Compound & Case & Method & Remark & Result \\
\hline
BHCl2 on the (0001) surface of cobalt & - & detailed balance with unit sticking on rev-vdW-DF2 & this method missed its lab check on binding energies & log10(kd/s⁻¹) for desorption at 200 °C -0.4; log10(kd/s⁻¹) for desorption at 300 °C 2.5; log10(kd/s⁻¹) for desorption at 400 °C 4.6 \\
InGaZnO4 (amorphous, low density, 5.53 g/cm³) & Zn atom (neighbours O at 1.89, 2.16, 2.19 and 2.29 Å; H at 1.63 Å; nearest metal In at 2.92 Å; 1.63 Å from the defect) at interstitial H (charge -1; as H on metal; nearest metals Zn at 1.6 Å, In at 2.0 Å, Zn at 3.2 Å, Zn at 3.3 Å and In at 3.7 Å) & LAK ΔSCF on r2SCAN geometries & not checked against measurements; a learned potential made the glass; usually not the lowest form at this charge; without the cell's charged background, about 0.2 eV higher per unit of positive charge & ΔBE(Zn 2p) relative to the Zn mean in the defect-free film -0.07 eV \\